Computed values

| crystal | symmetry | system | theory | average volume per atom [Å3/atom] |
|---|---|---|---|---|
| nickel trialuminide (NiAl3) | R-3m | biaxially strained by +0.75% in the (0001) plane | PBEsol | 14.3 |